DFT results

With DFT (r2SCAN), we obtain for Al on Zn's site with added H near the interface of amorphous Al2O3 on ZnO(11-20) (2.3 Å deep in ZnO, measured from interface 1) (remark: one site in one model; not checked against measurements) a binding energy of H relative to an interstitial H 5.5 Å into the ZnO, E_F at the VBM of ZnO (positive = bound) of 0.41 eV, a binding energy of H (positive for bound) referenced to the H interstitial 5.5 Å deep in ZnO, E_F at midgap of ZnO of 0.41 eV and an energy gained by moving H from an interstitial site 5.5 Å into ZnO to the bound site, E_F at the conduction-band edge of ZnO of 0.41 eV. With RPBE, we obtain for a 3-atom Nb cluster on bare WC(0001), ending in W (lowest form found, unreacted with the surface) (remark: the same calculation in r2SCAN+rVV10 missed its lab check) an average adatom–adatom binding energy per atom of the cluster, isolated-adatom reference (positive = attractive) of 0.38 eV, an energy to remove one atom from the cluster as an isolated adatom of 0.62 eV, an energy per atom relative to the bulk metal of 0.65 eV and an average energy per atom needed to remove all atoms of the cluster from the surface to vacuum as free atoms of 5.73 eV. With ωB97M-V/C-PCM//B3LYP-D4, we obtain for the Si-Ge oxidation reaction of Si(OH)F2-GeH3 (a molecular model of SiGe) with aqueous peroxyacetic acid (explicit solvation by 3 extra waters, 1 molar etchant, oxidation in more than one elementary step) (remark: this method missed its lab check; ωB97M-V's barriers for Ge and SiGe are far above those from measured etch rates) a Gibbs energy of activation at 25 °C taken as the largest increase from the reactants or any preceding minimum of 70.9 kJ mol⁻¹ and a log10(k_Eyring/s⁻¹) per bond at 25 °C with 1 mol/L etchant of 0.4. Calculations on interstitial O near the interface of Hf0.5Zr0.5O2/SiO2 on Si(001) (2.6 Å into the amorphous SiO2 from interface 4, the lower (001) face of Si against SiO2, bonded to 1 O + 1 Si at charge 0) with hybrid DFT (HSE06) (remark: one site in one model) yield a net spin moment, q = 0 of 0.00 μ_B, a nearest-neighbour distance of the O atom (O–O), q = 0 of 1.429 Å and a partial charge of the oxygen atom from intrinsic atomic orbitals, charge state 0 of -0.47 e.